HSE06 ΔSCF on r²SCAN+rVV10 geometries predicts that a surface Si atom (bonded to F and 2 Si, and to O of the adsorbate; 1.4 Å below the adsorbate-free surface's top heavy atom; Si-F 1.61 Å, Si-Si 2.36 Å, Si-adsorbate O 1.61 Å) beside reacted H2O2 (split into 2 × OH (on Si)) on Si(100)-(2×1), with one F on each dimer atom (coverage 0.85 per nm²) (remark: other products may be lower) has an EB(Si 2p3/2) (adsorbate-free surface E_vac = 0, calibrated to one experimental line) of 107.47 eV and a binding energy offset of the silicon 2p3/2 photoemission peak from the substrate's own peak of 1.74 eV. PBEsol ΔSCF on r²SCAN+rVV10 geometries gives a surface Si atom (bonded to 4 O, and to P of the adsorbate; 1.5 Å below the adsorbate-free surface's top heavy atom) beside intact adsorbed PH3 on dehydrated a-SiO2 (strained, exposed Si sites, 1.4 free OH nm⁻²) (coverage 0.69 per nm²) (remark: its lab check passed, but had no case like this; one small patch, and a learned potential made the glass; the surface is metastable, as it has a lower form) an EB(Si 2p3/2) (adsorbate-free surface E_vac = 0, calibrated to one experimental line) of 109.03 eV and a binding energy offset of the silicon 2p3/2 photoemission peak from the substrate's own peak of 0.46 eV.